Crystal  Case  Functional  Remark  Result
free-standing (-111) slab of monoclinic (P21/c) Hf0.5Zr0.5O2 with 5 cation layers  Hf and Zr in alternate planes, with 4 HF taken up on each face per 44 Å² cell  one-shot HSE06 on r2SCAN+rVV10 orbitals and geometries  not checked against measurements; sensitive to the arrangement of H; the k-mesh can miss a band edge  ionisation energy on the higher-vacuum-level side 7.59 eV; ionization energy of the surface with the lower vacuum level 7.49 eV; electron affinity of the surface with the higher vacuum level 1.99 eV; E_vac − E_CBM on the side where the vacuum level is lower 1.89 eV; calculated band gap Eg (counting any surface states) 5.60 eV
a free-standing (111) film of 3 cation layers cut from polar orthorhombic (Pca21) HfO2  polar axis c, bare  one-shot HSE06 on r2SCAN+rVV10 orbitals and geometries  not checked against measurements; the k-mesh can miss a band edge  ionisation energy of the positively polarised face 6.80 eV; E_vac − E_VBM at the negative polar surface 7.99 eV; electron affinity χ of the positively poled surface 1.79 eV; electron affinity E_vac − EC on the side with negative bound polarization charge 2.98 eV; calculated band gap Eg (counting any surface states) 5.01 eV
slab model of the orthorhombic Pca21 ZrO2 (111) surface (free-standing, 2 cation layers)  polar axis c, with 4 H2O taken up on each face and 1 × (H⁺ taken off on the positive face and H⁺ added on the negative face) per 46 Å² cell  r2SCAN+rVV10  the same calculation in HSE06 missed its lab check; some molecules are loosely bound and turn easily; sensitive to the arrangement of H; the k-mesh can miss a band edge  IP (bulk VBM, P⁺ surface) 6.19 eV; IP (bulk VBM, P⁻ surface) 5.54 eV
a free-standing (10-10) film of 6 cation layers cut from wurtzite (P63mc) AlN  2×1 cell, with 2 H2O taken up on each face per 31 Å² cell  r2SCAN+rVV10  not checked against measurements; sensitive to the arrangement of H; the k-mesh can miss a band edge  ionisation energy (mean of both faces) 6.25 eV; mean electron affinity of the two faces 2.12 eV; calculated band gap Eg (counting any surface states) 4.13 eV
suspended 4-cation-layer-thick TiO2 membrane cut parallel to the (101) plane of anatase (I41/amd)  2×1 cell, with 1 × (O replaced by 2 F) on each face per 39 Å² cell  one-shot HSE06 on r2SCAN+rVV10 orbitals and geometries  this method missed its lab check; the k-mesh can miss a band edge  bulk-referenced ionization potential (average of the two surfaces) 9.48 eV
isolated slab of 8 cation layers cleaved from bulk α-Al2O3 (corundum, R-3c) along the (01-12) plane  indexed on a 4.8 × 4.8 × 13.0 Å cell, at -2% biaxial strain, bare  one-shot HSE06 on r2SCAN+rVV10 orbitals and geometries  not checked against measurements; the k-mesh can miss a band edge  ionisation energy (mean of both faces) 7.44 eV; mean electron affinity of the two faces 1.54 eV; calculated band gap Eg (counting any surface states) 5.90 eV